{"compound": "Nb_Mo in free-standing monolayer 2H-MoS₂ under 2% biaxial compressive strain", "method": "dielectric-dependent range-separated hybrid r²SCAN", "most stable charge with Fermi level in mid gap [e]": -1, "highest stable charge [e]": 0.00, "lowest stable charge [e]": -1}